Sn4TeS7 (P3m1) | DFT-LDA | orientationally averaged effective hole mass (harmonic average): 0.470 m_e | Hill shear modulus: 22.95 GPa | modulus of elasticity (Hill average): 57.19 GPa | second-order elastic constant C11: 126.4 GPa | second-order elastic constant C12: 34.56 GPa
rhombohedral Sr2CuO2I (R-3m, No. 166) | SevenNet-l3i5 (machine-learned potential) | Hill shear modulus: 18.90 GPa | modulus of elasticity (Hill average): 49.92 GPa | second-order elastic constant C11: 75.62 GPa | second-order elastic constant C12: 35.67 GPa | second-order elastic constant C13: 27.70 GPa | second-order elastic constant C33: 84.63 GPa